Calculated properties

| Crystal | System | Theory | Remark | ΔE_rxn (separated reactants → adsorbed products, surface annealed) [eV] |
|---|---|---|---|---|
| pristine amorphous HfO2 | reaction Ru(EtCp)2 → Ru(EtCp)* + EtCp* (Ru(EtCp)2 = bis(ethylcyclopentadienyl)ruthenium), 1.19 nm² supercell | optB88-vdW//r2SCAN+rVV10 | not checked against measurements; one patch of a glass that a learned potential made | -0.84 |